Simulation summary

## monoclinic HfO$_2$, C–S defect pair (CO–SO), charge +1, spin 1/2, on the O site with 3 Hf at a mean 2.08 Å and the O site with 3 Hf at a mean 2.08 Å, about C1 symmetry, nucleus: Hf with 6 O at 2.04 to 2.29 Å and 1 S at 2.62 Å, 3.44 Å from the atom with the most spin
DFT-HSE06 results
remark: the isotropic part lacks core polarization
¹⁷⁷Hf principal hyperfine coupling constant (smallest in magnitude): 33.8 MHz
principal component of A(¹⁷⁷Hf) with the second-largest magnitude: 34.7 MHz
hafnium-177 hyperfine interaction tensor eigenvalue farthest from zero: 47.8 MHz